{"compound": "Nb in place of one Si atom in the top plane of the Si-terminated tetragonal MoSi2(112) surface", "method": "BEEF-vdW on rescaled rev-vdW-DF2 geometries", "remark": "the same calculation in rev-vdW-DF2 missed its lab check on pure metals", "reaction energy ΔE for host + Nb(s) → Nb-substituted host + Si(s) [eV]": 1.09, "seg. energy (ref. like site at depth 4.4 Å, negative favors this site) [eV]": -0.50}